At the HSE06 level, RbBaAs [F-43m] shows a calculated smallest direct gap of 1.850 eV and a hole mass (harmonic mean over directions) of 1.136 m_e.